First-principles data

According to HSE06 hybrid DFT, a (100) slab of strontium indium iodide (SrIn2I4) (C2/m) (12.2 Å thin film) has an ionization potential (IP) of 6.13 eV.
According to HSEsol, the (100) surface of Cu2SiS3 (Cmc21) (5.4 Å film) has an ionization potential (IP) of 6.02 eV.
At the AM05 level, a (010) slab of Ba2HPPd (P21/m) (8.8 Å thin film) shows an ionization potential (IP) of 2.18 eV.
At the HSE06 hybrid DFT level, a (100) film of InAlO3 (about 10 Å thick (on the ordered crystal's own axes), with S for the outermost O) shows an ionization potential (IP) of 7.29 eV.
According to r2SCAN meta-GGA, a (001) slab of strontium platinum hydride (SrPtH4) (Immm) (7.0 Å thin film) has an ionization potential (IP) of 6.27 eV.
At the HSE06 hybrid DFT level, a (100) film of Cd2HgTe3 (about 14 Å thick ({11-20} on the underlying hexagonal axes), with S for the outermost Te) shows an ionization potential (IP) of 5.90 eV.
According to HSE06+D3, a sheet of InSbSTe2 (Pm) (2 layers) (remark: doubtful) has an ionization potential (IP) of 5.70 eV.
According to HLE16, a (11-20) slab of AlAsInSb (P3m1) (4.3 Å thin film) has an ionization potential (IP) of 6.40 eV.
At the r²SCAN+D4 level, a (010) slab of magnesium silver indium sulfide (Mg2AgInS4) (Cm) (4.1 Å thin film) shows an ionization potential (IP) of 6.21 eV.
At the WC level, a (100) slab of Br2Li4O (I4/mmm) (9.7 Å thin film) shows an ionization potential (IP) of 5.60 eV.
According to DFT-LDA, a (001) slab of cesium thallium iodide (CsTl4I5) (Immm) (12.5 Å thin film) has an ionization potential (IP) of 5.23 eV.
According to r²SCAN+D3(BJ), a two-dimensional (2D) nanosheet of hafnium titanium tin sulfide (HfTiSnS6) (Cm) (1 ML) has an ionization potential (IP) of 6.75 eV.
At the N12-SX level, a (10-11) slab of strontium oxide (SrO) (P63/mmc) (14.9 Å thin film) shows an ionization potential (IP) of 5.09 eV.
At the DFT (PBEsol) level, a two-dimensional (2D) nanosheet of ordered Cd0.5Hg0.5Te shows an ionization potential (IP) of 5.45 eV.
At the HSE06 hybrid DFT level, a (100) slab of strontium calcium chromium oxide (SrCaCr2O8) (I-4m2) (3.7 Å thin film) shows an ionization potential (IP) of 8.13 eV.
At the r²SCAN+rVV10 level, a (010) slab of calcium cadmium antimonide (Ca2CdSb2) (Pnma) (9.2 Å thin film) shows an ionization potential (IP) of 4.26 eV.
According to r2SCAN meta-GGA, a (010) slab of SbScTe3 (Pnma) (8.4 Å thin film) has an ionization potential (IP) of 5.17 eV.
According to r²SCAN+SOC, a (100) slab of AlAsB2P2 (C2) (10.3 Å thin film) has an ionization potential (IP) of 5.01 eV.
According to HISS+SOC, a (110) slab of BaCaHgBi2 intermetallic (Cmc21) (9.4 Å thin film) has an ionization potential (IP) of 4.04 eV.
At the DFT (PBEsol) level, a (010) slab of magnesium cadmium mercury sulfide (MgCdHgS3) (Imm2) (10.3 Å thin film) shows an ionization potential (IP) of 5.85 eV.
According to DFT (PBEsol), the (100) surface of rutile GeO2 (P42/mnm) (8.9 Å film) has an ionization potential (IP) of 8.40 eV.
According to HISS, the (010) surface of CuPdBiSe3 (P212121) (7.9 Å film) has an ionization potential (IP) of 5.91 eV.
According to DFT (PBEsol), the (100) surface of SiSn (C2) (3.8 Å film, hydrogen-capped) has an ionization potential (IP) of 5.82 eV.
According to r²SCAN+rVV10, a (11-20) slab of cadmium mercury zinc sulfide (CdHg2ZnS4) (P3m1) (10.1 Å thin film) has an ionization potential (IP) of 5.96 eV.